Simulation summary

Compound; Space group; Case; Theory; Result
Nb8As3P5; Cm; biaxial ε∥ = +1%, (001) plane; DFT-r2SCAN; "first-shell Nb bond distance (max.) 2.641 Å; strain perpendicular to the (001) plane -0.808 %"
Nb3B4; Immm; -; DFT-PBE; first-shell Nb bond distance (max.) 2.580 Å
NbW2; Fmmm; -; DFT-PBE; first-shell Nb bond distance (max.) 2.820 Å
Ta2NbAsO10; Pm; at 15 GPa; DFT-PBE; "first-shell Nb bond distance (max.) 2.206 Å; volumetric change -7.441 %"